As2Se3, sheet, +1.6% uniaxial strain along a shortest lattice vector | PBEsol | electron affinity (EA): 3.8 eV
WTe2, sheet, -1.6% uniaxial strain in its plane, at right angles to a shortest lattice vector | r2SCAN+rVV10 | electron affinity (EA): 3.6 eV
GeSb₂SeTe₃, atomically thin sheet, +4% biaxial strain in its plane | HSE06@PBE (remark: doubtful) | electron affinity (EA): 4.3 eV
SnSSe, atomically thin sheet, +2.4% uniaxial strain along a shortest lattice vector | optB88-vdW (remark: doubtful) | electron affinity (EA): 6.1 eV
ordered GaSe₀.₅S₀.₅, atomically thin sheet | revPBE (remark: doubtful) | electron affinity (EA): 3.9 eV
gallium selenide GaSe, atomically thin sheet, -0.8% uniaxial strain along a shortest lattice vector | PBEsol | electron affinity (EA): 3.7 eV
B₂PN, atomically thin sheet, -1.5% biaxial strain in its plane | HSE03 | electron affinity (EA): 2.8 eV
calcium zinc chloride CaZnCl₄, atomically thin sheet | PBEsol | electron affinity (EA): 3.7 eV
Sb₂Se₃, atomically thin sheet | PBEsol+D3 | electron affinity (EA): 4.4 eV
Sb2S3, sheet, +1.6% biaxial strain in its plane | revPBE+D3(BJ) | electron affinity (EA): 4.5 eV
molybdenum selenide MoSe₂, atomically thin sheet | PBE | electron affinity (EA): 3.9 eV
ZrNI, atomically thin sheet | HSE06@PBE | electron affinity (EA): 3.8 eV